Computed values

Cl-passivated Si(111), reaction SiH4(g) + Cl* → H* + SiH3Cl(g) (exchange with a surface group; the two bonds swap partners) at a surface Si atom, slab model with a 1.15 nm² lateral cell
functional: transition-state theory on HSE06-D3(BJ)//r2SCAN+rVV10 with a ωB97M-V cluster correction
remark: not checked against measurements
base-10 logarithm of the per-site rate (s⁻¹, per free site) of barrier crossing from the gas at 1 Torr and 400 °C: -13.7
base-10 logarithm of the per-site rate (s⁻¹, per free site) of barrier crossing from the gas at 1 Torr and 600 °C: -10.0
base-10 logarithm of the per-site rate (s⁻¹, per free site) of barrier crossing from the gas at 1 Torr and 800 °C: -7.6
base-10 logarithm of the per-site rate (s⁻¹, per free site) of barrier crossing from the gas at 1 Torr and 1000 °C: -5.9

α-cristobalite SiO2(101) with 4.9 single silanols per nm², etch step (*O)3SiH + HF(g) → (*O)2SiHF + *OH (HF breaking the Si-O back bond), 1.63 nm² cell
functional: transition-state theory on RPBE//r2SCAN+rVV10
remark: r2SCAN+rVV10 missed its lab check on barriers
log10 reaction rate (s⁻¹ per free site, from gas, 1 Torr, 250 °C): -8.0
log10 reaction rate (s⁻¹ per free site, from gas, 1 Torr, 600 °C): -3.8
base-10 logarithm of the first-order rate constant in s⁻¹ for reaction of the adsorbed reactant at 25 °C: -11.9
base-10 logarithm of the first-order rate constant in s⁻¹ for reaction of the adsorbed reactant at 250 °C: -1.5
base-10 logarithm of the first-order rate constant in s⁻¹ for reaction of the adsorbed reactant at 600 °C: 4.0